Simulation summary

r²SCAN predicts that interstitial H in amorphous In-Ga-Mg oxide (In:Ga:Mg = 1:1:1) (charge 0, with H bonded to In at 2.24 Å, and 2.14 Å from the nearest O) (remark: a learned potential made the glass) has a Bader charge of H of -0.07 e.

r²SCAN gives a-In-Mg-Zn-O (In:Mg:Zn = 3:1:2) containing an H_i defect (charge 0, H coordinated by 2 Zn (1.66 Å, 1.76 Å), nearest-neighbour O of H at 2.46 Å) (remark: a learned potential made the glass) a Bader charge of H of -0.30 e.

r²SCAN gives H occupying an interstitial site at a (4,2)-type single Shockley fault lying in the (0001) plane of silicon carbide (P63mc, hexagonal) (6H stacking, Zhdanov indices ordered towards the Si face, total charge +1 e) a Bader charge of H (on the lowest site near the fault's middle) of -0.03 e and a distance from H to its nearest atom (on the lowest site near the fault's middle) of 1.112 Å.